DFT results

Within optB88-vdW//rev-vdW-DF2, an adlayer of chd on Rh(111) (1.57 nm² cell, chd: 1,3-cyclohexadiene) (remark: not checked against measurements; a forced packing, past saturation) is found to have a mean adsorption energy per adsorbate at 3.2 per nm² (negative values mean binding) of -1.59 eV.
An O atom (bonded to 1 Si at 1.61 Å and 2 Hf at 2.25 to 2.31 Å; 4.6 Å from the defect's centre; 0.2 Å into the monoclinic HfO2 from the interface) at an O vacancy with 2 La in place of 2 Hf beside it (charge -1; spin moment 1 μB; 0.9 Å into the monoclinic HfO2 from the interface) in a stack of monoclinic HfO2(001) on amorphous SiO2 was studied in HSE06 (remark: one small model of the interface; includes a wider rearrangement of the stack), where its IAO-derived net atomic charge q(O) in the ground state equals -0.89 e.
Within r2SCAN, a Ga atom (with a share of the trapped electrons; neighbours O at 1.88, 1.94, 2.04 and 2.07 Å; nearest metal Ga at 2.60 Å; 1.63 Å from the defect) at an O vacancy (charge 0; the missing O was bonded to 3 Ga; nearest metals Ga at 1.4 Å, Ga at 1.6 Å, Ga at 2.1 Å, Ga at 3.0 Å and Ga at 3.4 Å) in a-Ga2O3 (remark: not checked against measurements; a learned potential made the glass; with the core hole its sign may differ) is found to have an initial-state Ga 1s core-level binding energy shift relative to the Ga average in the defect-free film of 0.18 eV and an initial-state ΔBE(Ga 1s) vs. the same atom without the defect of 0.30 eV.
Within DD-PBE0 on r2SCAN+rVV10 geometries, a rutile TiO2 supercell (16 formula units) containing 2 interstitial H plus 1 Sr substituting for Ti (lowest in energy of the arrangements tried, cell shape and volume relaxed, space group P1) (remark: not checked against measurements; the rutile cell can't hold a distortion that may lower it) is found to have a theoretical bandgap energy of 3.34 eV.
Within transition-state theory on optB88-vdW//r2SCAN+rVV10, the reaction aniline → NHPh* + H* (by N-H scission, opening one of the surface's Si-O bonds) on amorphous SiO2 with a surface F density of 4.1 nm⁻² (supercell area 1.45 nm², p_gas = 10 Pa) (remark: r2SCAN+rVV10 missed its lab check on sticking probabilities; one patch of a glass that a learned potential made; the slab has a lower form; with estimated vibrations) is found to have a log10 of the rate constant from the adsorbed state in s⁻¹ at 250 °C of -0.6.
the gas-phase dissociative ionization e⁻ + Cu(acac)(NH3) → Cu(acac)⁺ + NH3 + 2 e⁻ (acac: acetylacetonato) was studied in ωB97M-V//ωB97X-D3(BJ) (remark: not checked against measurements; the double hybrid and the other functionals disagree), where its minimum energy thermochemically required for the reaction at 0 K equals 8.89 eV.
Within HSE06, an O vacancy near the interface of amorphous Al2O3 on amorphous InGaZn4O7 (5.2 Å into the amorphous Al2O3 from interface 1, total charge +2, reaction: H in the O vacancy + H on a nearby anion → the vacancy + H2) (remark: one path at one site in one model; an end point may not be fully relaxed; may include a change elsewhere in the stack; more than one step, with one saddle converged; the reactants have a lower arrangement; not checked against measurements) is found to have a forward activation energy of 0.04 eV.
Within PBEsol, wurtzite-structure GaN with 16.7% of its cation sites occupied by B ((0001) film, +1% biaxial strain, one Ga40B8N48 SQS) (remark: not checked against measurements; linear only in small fields; linear only in small strains; functionals disagree widely) is found to have a square of the thickness-mode electromechanical coupling factor k_t of 0.1 %.
The V_Co defect in CaF2-type cobalt disilicide was studied in RPBE (remark: not checked against measurements), where its diagonal component of the isotropic elastic dipole tensor, P_11 = P_22 = P_33 (positive for lattice expansion) equals -5.2 eV.
the dissociative (e,2e) ionization of gas-phase Fe(PF3)2 to PF3⁺ and neutral Fe(PF3) was studied in B2GP-PLYP-D3(BJ)//ωB97X-D3(BJ) (remark: not checked against measurements; spin-contaminated; a ground state's spin is unsure), where its minimum energy thermochemically required for the reaction at 0 K equals 12.25 eV.
Within harmonic transition-state theory on r2SCAN+rVV10//rev-vdW-DF2, the reaction cyclo[C(CHCH)CHCHCHCH]* + O* → cyclo[C(CHC)CHCHCHCH]* + OH* on Ru(10-11) (remark: the same calculation in rev-vdW-DF2 missed its lab check on barriers) is found to have a log10 of the forward reaction rate per site in s⁻¹ at unit coverages and 200 °C of -0.8, a log10 of the forward reaction rate per site in s⁻¹ at unit coverages and 300 °C of 1.6, a log10 of the forward reaction rate per site in s⁻¹ at unit coverages and 400 °C of 3.4 and a log10 of the reverse rate constant in s⁻¹ at 300 °C, per site at unit coverages of 2.4.
The Cl_Si defect in Ni3Si (trinickel silicide) (space group Pm-3m) was studied in PBEsol + defect scattering theory (remark: not checked against measurements), where its Δρ_0/c in the dilute limit equals 38.4 μΩ cm per at.%.
Within LAK on r2SCAN geometries, InGaZnO4 (R3m) with Hf on 6.25% of the Ga sites (7.7×10²⁰ cm⁻³) (crystal with Ga and Zn in separate layers, periodic array of neutral dopants, at the undoped r2SCAN lattice, no spin-orbit coupling) (remark: the same calculation in HSE06 missed its lab check) is found to have a theoretical band gap change of the undoped host at the same electron concentration in a jellium background of 0.010 eV, an absorption-edge blueshift for the pristine host with as many added electrons and a uniform compensating background of 0.990 eV, an optical effective mass m*_opt of the dopant-free host with as many extra electrons and a uniform neutralizing background of 0.393 mₑ and a bare plasma frequency ω_p of the dopant-free host with equally many electrons in jellium of 1.64 eV.
Mo(N(CH3)2)4 adsorbed on Mo(110) precovered with 4.6 NH per nm² (in-plane cell area 1.75 nm²) was studied in optB88-vdW//rev-vdW-DF2 (remark: the same calculation in rev-vdW-DF2 missed its lab check on clean surfaces), where its adsorption energy (negative values indicate binding) equals -2.93 eV.
Within harmonic transition-state theory on r2SCAN+rVV10//rev-vdW-DF2, the reaction NiCp(NO)* → Ni(Cp)* + NO* on Al/Ni-terminated NiAl(110) (remark: the same calculation in rev-vdW-DF2 missed its lab check on barriers) is found to have a log10 of the forward rate constant in s⁻¹ at 200 °C of 6.7, a log10 of the forward rate constant in s⁻¹ at 300 °C of 7.8, a log10 of the forward rate constant in s⁻¹ at 400 °C of 8.6, a log10 of the reverse rate constant in s⁻¹ at 300 °C, per site at unit coverages of 7.5 and a log10 of the reactive sticking coefficient at 300 °C of 0.0.
(01-12) cleavage of Bi (bismuth) (space group R-3m) (A7 structure, cleaved between atomic layers separated by 3.07 Å) was studied in r2SCAN (remark: not checked against measurements), where its sum of the unrelaxed surface energies of the two cleavage faces (γ_1 + γ_2) equals 0.935 J/m², its ideal cleavage strength (rigid separation) equals 6.62 GPa, its opening δ at σ_max equals 0.55 Å and its rigid separation energy per cut bond equals 0.65 eV.
Within ωB97X-D3(BJ), the gas-phase reaction NH3 + Si(OCH3)(OSiH3)3 → CH3OH + Si(NH2)(OSiH3)3 (second reactant: a molecular model of a methoxy group; surface modeled: silica) is found to have an entropy change of the reaction at 298 K and 1 bar of 13.3 J/(mol K) and a zero-point energy difference (products minus reactants) of 1.1 kJ/mol.
the gas-phase dissociative electron attachment e⁻ + GeHCl2 → GeCl2 + H⁻ was studied in B2GP-PLYP-D3(BJ)//ωB97X-D3(BJ) (remark: not checked against measurements), where its minimum energy thermochemically required for the reaction at 0 K equals 0.73 eV.
An O atom (bonded to C and Ti; accepting 2 H bonds from O; one of 4 alike) of intact adsorbed Ti(OiPr)4 on hydroxylated α-Al2O3(0001), with 15.3 bridging OH per nm² (coverage 0.73 per nm²) was studied in r2SCAN ΔSCF on r2SCAN+rVV10 geometries (remark: not checked against measurements), where its core-level O 1s binding-energy shift (relative to O bonded to C and Ti in gaseous Ti(OiPr)4) equals -0.73 eV, its initial-state part of the O 1s shift (relative to O bonded to C and Ti in gaseous Ti(OiPr)4) equals 0.11 eV and its final-state (screening) part of the O 1s shift (relative to O bonded to C and Ti in gaseous Ti(OiPr)4) equals -0.84 eV.
CH3I(a) → CH3(a) + I(a) on the Cu(111) facet was studied in r2SCAN+rVV10//rev-vdW-DF2 (remark: not checked against measurements), where its energy change of the surface reaction, each species adsorbed on its own equals -1.35 eV.
Within CCSD(T)//ωB97X-D3(BJ), the gas-phase electron-impact dissociative ionization VS2 + e⁻ → S⁺ + VS + 2e⁻ (remark: not checked against measurements; some of this molecule's thresholds have a large triples correction; spin-contaminated) is found to have a minimum energy thermochemically required for the reaction at 0 K of 14.58 eV.
Within RPBE on rescaled PBEsol geometries, an unsupported nanowire of diameter 0.59 nm with its axis along [100], made of Co (cobalt) (space group Fm-3m) (9-atom repeat unit) (remark: not checked against measurements) is found to have an excess energy with respect to bulk at 0 K of 1.136 eV atom⁻¹ and an excess energy normalized by the nominal surface area at 0 K of 2.44 J/m².
Within r2SCAN, the Cu-S pair (Cu on Al's site and S off-centre on a vacant Al site) in Al (space group Fm-3m) (108-site supercell, 2.34 Å apart, on lattice sites 2.82 Å apart, sharing no host neighbours, S beside 4 Al) (remark: this method missed its lab check on indium's pairs in Cu and Ag; may include binding to the vacancy beside S; may not be converged with the k-mesh) is found to have a binding energy (positive for attraction) of 0.121 eV.
The reaction Si-O + H2 → Si-H + H-O of one molecule with one Si-O bond in organosilicate glass (SiCOH) with one methyl group to each Si (modelled as Si22C22O33H66) (at one 1.63 Å bond picked for a low transition state, with the attacked Si bonded to 3 O and 1 C, and the leaving O to 2 Si at an angle of 132° to the bond) was studied in transition-state theory on r2SCAN+rVV10 (remark: not checked against measurements; the glass is a bond-switching model; no tunnelling or back reaction), where its log10 of the pre-exponential factor in s⁻¹ at 900 °C, including the zero-point contribution equals 9.3.
dissociative attachment (e + OsO → Os⁻ + O, gas phase) was studied in PBE0-D3(BJ)//ωB97X-D3(BJ) (remark: not checked against measurements; a ground state's spin is unsure; lacks the spin-orbit correction), where its minimum energy thermochemically required for the reaction at 0 K equals 4.03 eV.
Within HSE06 ΔSCF on r2SCAN geometries, the nearest metal to an H on metal at interstitial H (charge -1) in indium zinc oxide (amorphous, 1 In per 2 Zn) (remark: not checked against measurements; a learned potential made the glass; some sites may ionize in a larger cell; some sites aren't minima in HSE06; some sites include a lasting rearrangement of the glass; most sites probably have a lower form) is found to have a site-to-site variation (1σ) in the Zn 2p core-level shift across the 7 sites where the atom in question is Zn of 0.26 eV.
Within harmonic transition-state theory on rev-vdW-DF2, SiBr(ads) + H(ads) → HBr(ads) + Si(ads) on Si-terminated NbSi2(10-12) (remark: this method missed its lab check on barriers; the saddle has no imaginary mode on a rigid slab) is found to have a log10 of the forward reaction rate per site in s⁻¹ at unit coverages and 200 °C of -6.6, a log10 of the forward reaction rate per site in s⁻¹ at unit coverages and 300 °C of -3.2, a log10 of the forward reaction rate per site in s⁻¹ at unit coverages and 400 °C of -0.8 and a log10 of the reverse rate constant in s⁻¹ at 300 °C, per site at unit coverages of 9.7.
Ni1 P1 Zr4 (space group P4/mcc) (r2SCAN-relaxed structure) was studied in HSE06, where its v_F (Fermi-surface average) equals 3.33 ×10⁵ m/s.
Within r2SCAN+rVV10//rev-vdW-DF2, the reaction TiBr4(g) + 4 SiH2I2(g) → TiSi2(s) + 2 SiI2(g) + 4 HBr(g) + 4 HI(g) (remark: this method missed its lab check, putting depositions too far uphill) is found to have a reaction energy without zero-point or thermal corrections of 9.12 eV, a free energy change of the reaction at 200 °C, 1 bar of each gas of 5.70 eV, a free energy change of the reaction at 300 °C, 1 bar of each gas of 5.06 eV and a free energy change of the reaction at 400 °C, 1 bar of each gas of 4.42 eV.
the aqueous oxidation of the Si-Ge bond of SiH2F-GeH3 (a cluster model of SiGe) by peracetic acid (3 further explicit waters, etchant at 1 mol/L, multistep oxidation) was studied in ωB97M-V/C-PCM//B3LYP-D4 (remark: this method missed its lab check), where its Gibbs free energy of the reactant complex relative to the separated reactants at 25 °C equals 25.9 kJ/mol, its ΔG of the adduct intermediate with respect to the separate reactants at 25 °C equals 51.5 kJ/mol, its Gibbs energy of the second transition state relative to the separated reactants (Si-O forms, Ge-O forms, Si-Ge breaks and O-O breaks, 25 °C) equals 83.3 kJ/mol and its relative Gibbs energy of the post-reaction complex (25 °C, separated reactants as zero) equals -436.1 kJ/mol.
Within ωB97M-V//r2SCAN+rVV10, the reaction Ru(tmm)(CO)3 → Ru(tmm)(CO)2* + CO (Ru(tmm)(CO)3 = tricarbonyl(trimethylenemethane)ruthenium) at a full inhibitor layer of acetylacetone (enol) (bound by Hacac + OH* → C5H7O2* + H2O; 3.0 per nm²), less one molecule per cell, on hydroxylated m-ZrO2(-111) slab carrying 4.5 bridging OH per nm² (A = 1.33 nm² per cell) (remark: not checked against measurements; a spectator ligand has slipped on or left its metal; the reference layer relaxed to a lower form) is found to have an E_TS relative to the separated reactants of 1.28 eV, a reaction barrier from the adsorbed state of 1.96 eV, a change in transition-state energy due to the inhibitor (inhibited − uninhibited, most favorable site on each) of 0.60 eV, a reaction energy before product desorption, relative to the separated reactants of 0.81 eV and a reaction energy between isolated reactants and isolated products of 1.01 eV.
Within HSE06 at r2SCAN's lattice, the N_i defect in zincite (zinc oxide) (charge 0, Cs symmetry, local vibrational mode: the 3rd highest of 3, in a phonon gap) (remark: its lab check passed, but had no case like this) is found to have a harmonic frequency of 337 cm-1.